the gas-phase reaction CH3C(CH2)NCCH2 → CH3CCH2 + CH2CN was studied in optB88-vdW//PBE0-D3(BJ) (remark: not checked against measurements), where its reaction enthalpy at 298 K equals 275.0 kJ mol⁻¹. the gas-phase reaction MoOF4 + cyclo[NHSiH2NHSiH2] → Mo(cyclo[NSiH2NHSiH2])(OH)F4 (second reactant: a molecular model of a silazane ring of two Si; surface modeled: silicon nitride) was studied in r2SCAN-D4//ωB97X-D3(BJ) (ωB97X-V for some structures) (remark: not checked against measurements; a structure keeps a stray imaginary mode), where its enthalpy of reaction at 298 K equals 19.9 kJ mol⁻¹. the gas-phase abstraction Ru(cymene)(chd) + H → Ru(cyclo[C(CH(CH3)2)CHCHC(CH2)CHCH])(chd) + H2 (chd: 1,3-cyclohexadiene, cymene: p-cymene) was studied in PBE0-D3(BJ)//ωB97X-D3(BJ) (remark: the same calculation in ωB97M-V missed its lab check on transition metals' reaction enthalpies), where its enthalpy of reaction at 298 K equals -48.1 kJ mol⁻¹. Within r2SCAN-D4//ωB97X-D3(BJ), the gas-phase oxidative addition of H2 to Ir(acac)(CO)2 to give IrH2(acac)(CO)2 (acac: acetylacetonate) (remark: the same calculation in ωB97M-V missed its lab check on transition metals' reaction enthalpies) is found to have an enthalpy of reaction at 298 K of 1.6 kJ mol⁻¹.